DFT results

optB88-vdW predicts that a 2D slab of MoWTe$_{4}$ has a calculated smallest valence-to-conduction band gap at the same k-point of 0.951 eV.